DFT results

compound & system & functional & remark & electron collisional ionisation rate coefficient in a Maxwellian plasma with kT_e = 2 eV [m³/s] & electron collisional ionisation rate coefficient in a Maxwellian plasma with kT_e = 3 eV [m³/s] & electron collisional ionisation rate coefficient in a Maxwellian plasma with kT_e = 5 eV [m³/s] & electron collisional ionisation rate coefficient in a Maxwellian plasma with kT_e = 10 eV [m³/s] \\
\hline
gaseous W(CO)2(N2) & name: dicarbonyl(dinitrogen)tungsten & binary-encounter-Bethe (BEB) theory on Hartree-Fock orbitals with an ωB97M-V threshold & not checked against measurements; Hartree-Fock's electronic state may differ from DFT's & 1.3e-15 & 6.5e-15 & 2.9e-14 & 1.2e-13 \\
gaseous CrF2 & name: chromium difluoride & binary-encounter-Bethe (BEB) theory on Hartree-Fock orbitals with an ωB97M-V threshold & not checked against measurements; Hartree-Fock's electronic state may differ from DFT's & 3.5e-17 & 3.8e-16 & 3.4e-15 & 2.3e-14 \\
gaseous PtS & name: platinum monosulfide & binary-encounter-Bethe (BEB) theory on Hartree-Fock orbitals with an ωB97M-V threshold & not checked against measurements; Hartree-Fock's electronic state may differ from DFT's & 4.4e-16 & 3.2e-15 & 1.8e-14 & 8.1e-14 \\
gaseous MoCl(OMe) & name: chloro(methoxo)molybdenum & binary-encounter-Bethe (BEB) theory on Hartree-Fock orbitals with an ωB97M-V threshold & not checked against measurements; Hartree-Fock's electronic state may differ from DFT's & 4.1e-16 & 2.9e-15 & 1.8e-14 & 8.7e-14 \\
gaseous GaH3(C2H4) & name: (ethylene)trihydridogallium & binary-encounter-Bethe (BEB) theory on Hartree-Fock orbitals with an ωB97M-V threshold & not checked against measurements & 2.7e-16 & 2.2e-15 & 1.4e-14 & 6.9e-14 \\
gaseous Ti(MeCp)Cl3 & name: trichloro(methylcyclopentadienyl)titanium & binary-encounter-Bethe (BEB) theory on Hartree-Fock orbitals with an ωB97M-V threshold & not checked against measurements; Hartree-Fock's electronic state may differ from DFT's & 4.6e-16 & 4.2e-15 & 2.9e-14 & 1.6e-13 \\
gaseous IrCp(cod) & name: (1,5-cyclooctadiene)(cyclopentadienyl)iridium & binary-encounter-Bethe (BEB) theory on Hartree-Fock orbitals with an ωB97M-V threshold & not checked against measurements; Hartree-Fock's electronic state may differ from DFT's & 1.6e-15 & 9.8e-15 & 5.4e-14 & 2.6e-13 \\
gaseous iPrCpH & name: 1-isopropylcyclopentadiene & binary-encounter-Bethe (BEB) theory on Hartree-Fock orbitals with an ωB97M-V threshold & not checked against measurements & 6.3e-16 & 4.2e-15 & 2.5e-14 & 1.3e-13 \\
gaseous Mo(C4H6)(CO)3 & name: (butadiene)tricarbonylmolybdenum & binary-encounter-Bethe (BEB) theory on Hartree-Fock orbitals with an ωB97M-V threshold & not checked against measurements; Hartree-Fock's electronic state may differ from DFT's & 1.4e-15 & 7.3e-15 & 3.5e-14 & 1.6e-13 \\
gaseous SeI2 & name: selenium diiodide & binary-encounter-Bethe (BEB) theory on Hartree-Fock orbitals with an ωB97M-V threshold & not checked against measurements & 8.6e-16 & 5.8e-15 & 3.1e-14 & 1.3e-13 \\
gaseous SiH3(nPr) & name: propylsilane & binary-encounter-Bethe (BEB) theory on Hartree-Fock orbitals with an ωB97M-V threshold & not checked against measurements & 1.8e-16 & 1.9e-15 & 1.4e-14 & 8.2e-14 \\
gaseous SI & name: sulfur monoiodide & binary-encounter-Bethe (BEB) theory on Hartree-Fock orbitals with an ωB97M-V threshold & not checked against measurements & 4.1e-16 & 2.9e-15 & 1.7e-14 & 7.5e-14 \\
gaseous LuF3 & name: lutetium trifluoride & binary-encounter-Bethe (BEB) theory on Hartree-Fock orbitals with an ωB97M-V threshold & not checked against measurements; its ionization threshold is unsure; Hartree-Fock's electronic state may differ from DFT's & 2e-17 & 3.2e-16 & 3.5e-15 & 2.7e-14 \\
gaseous OPh & name: phenoxyl radical & binary-encounter-Bethe (BEB) theory on Hartree-Fock orbitals with an ωB97M-V threshold & not checked against measurements & 2.8e-16 & 2.2e-15 & 1.4e-14 & 7.9e-14 \\
gaseous Mn2(CO)10 & name: dimanganese decacarbonyl & binary-encounter-Bethe (BEB) theory on Hartree-Fock orbitals with an ωB97M-V threshold & not checked against measurements; its ionization threshold is unsure; Hartree-Fock's electronic state may differ from DFT's & 4.7e-16 & 3.2e-15 & 2.2e-14 & 1.4e-13 \\
gaseous YI2(OH) & name: hydroxodiiodoyttrium & binary-encounter-Bethe (BEB) theory on Hartree-Fock orbitals with an ωB97M-V threshold & not checked against measurements; Hartree-Fock's electronic state may differ from DFT's & 8.8e-16 & 6.3e-15 & 3.5e-14 & 1.5e-13 \\